Computed values

- K7Li5Sb4O16 in P2: GGA-PBEsol ⟨d$_{NN}$⟩ (Li site, 2-fold coordination) 2.037 Å